According to rev-vdW-DF2, the transition state for N diffusion into Si-terminated ZrSi2(021) (axes c < a < b, the most weakly bound atom of an adsorbed layer of 9.8 N atoms/nm² (6 per cell), with the others left on the surface, between its most stable site on the surface and that up to 2.58 Å deep) (remark: the layer reconstructs the surface, and other reconstructions may be lower) has a height h of N above the top atoms of the bare surface of -0.74 Å, a shortest N–Si distance of 1.73 Å, a shortest N–Zr distance of 2.18 Å, a distance d_N–N to the nearest neighbouring N of the overlayer of 2.81 Å and a net Bader charge of N of -1.98 e. According to rev-vdW-DF2, the activated complex for nitrogen diffusion into the (100) face of rhodium (adsorbed N at 5.2 nm⁻² (3/cell), least-bound atom only, rest left on the surface, connecting its best site in the top 2.15 Å with its best site 2.15–4.3 Å into the slab) has a height h of N above the top atoms of the bare surface of -2.17 Å, a shortest N–Rh distance of 1.83 Å, a distance d_N–N to the nearest neighbouring N of the overlayer of 4.64 Å and a net Bader charge of N of -0.73 e.